DFT results

DFT-PBEsol predicts that TiPtGe2 [Pmc2_1] has an energy of formation of -0.50 eV/atom. DFT (r2SCAN) gives Fe_Au in NbAu2 [P6/mmm] (1 in 18) (remark: doubtful) a net spin moment of the cell of 1.766 μB. HSE06+D3(BJ) gives S_Se (site 2 of 4) in Mo3VSe8 [Pmm2] (3.12% S) (remark: doubtful: the cells may differ in a second way, such as a distortion that only some of them made, so their differences needn't come from the stated change) a density of states within about 0.4 eV of the Fermi level of 0.130 states/eV per atom. MS1 predicts that the (001) surface of vanadium tetraphosphide (VP4) [C2/c] (10.8 Å film) has a density of states within about 0.2 eV of the Fermi level of 0.406 states/eV per atom. MACE-MPA-0 (machine-learned potential) predicts that Ti3Pd4In2 [P-3m1] has an energy of formation of -0.52 eV/atom. DFT (r2SCAN) predicts that the (001) surface of HfVGe [P4/nmm] (14.4 Å film) has a mean distance to the nearest neighbour of 2.622 Å, a distance between the film's outermost nuclei of 11.95 Å and a shortest distance between two atoms of 2.583 Å. DFT (LDA) gives InAl4PSb4 [I-4] a calculated widest gap near the Fermi level of 1.174 eV and a calculated gap between filled and empty levels of 1.174 eV. rev-vdW-DF2 predicts that a (11-20) film of CaCu2Al (about 10 Å thick) has a calculated band gap of 0.00 eV. PBEsol+D3(BJ) gives Ge4Sn5SiC6 [Cm] a density of states within about 0.4 eV of the Fermi level of 0.095 states/eV per atom. r2SCAN+D4 gives the (100) surface of Li2ZnSiS4 [I-4] (11.1 Å film) an electron affinity of 3.23 eV. r2SCAN+D3(BJ)-ATM+SOC gives the (100) surface of SrCuTaS4 [P2_1/m] (11.1 Å film) (remark: doubtful: it includes the strain energy of another functional's geometry) a surface energy of 1.28 J/m2. DFT-PBEsol gives a nanosheet of Hf3ZrTiSe9Cl (close pair) (remark: doubtful: the reference from which the result counts may be unsound) an interaction energy of the pair (negative for attraction) of 0.112 eV. hybrid DFT (HSE06) predicts that a (100) film of VZnGa2 (about 9 Å thick, with Ti for the outermost V) has a net moment of 0.38 μB/atom. hybrid DFT (HSE06) predicts that the (100) surface of orthorhombic magnesium tin nitride (8.9 Å film) has an ionization energy of 5.33 eV. PET-MAD-S 1.6 (machine-learned potential) gives the (110) surface of V4MoIr5 [P4/mmm] (7.7 Å film) a surface energy of 3.20 J/m2. DFT (r2SCAN) gives Ba4Bi2S [I4/mmm] a hole mass (harmonic mean over directions) of 0.552 m_e.